Li₁₅Si₄ (#220) by r2SCAN => main component V_zz of the EFG tensor at Si -0.35 ×10²¹ V/m², quadrupole asymmetry parameter for silicon 0.00
BaCaAuSi3 (Fmmm) by r2SCAN => main component V_zz of the EFG tensor at Ba -3.28 ×10²¹ V/m², quadrupole asymmetry parameter for barium 0.47, magnitude of C_Q(Ba) 18.7 MHz, highest NQR transition frequency for Ba 9.68 MHz, main component V_zz of the EFG tensor at Ca -0.69 ×10²¹ V/m², quadrupole asymmetry parameter for calcium 0.33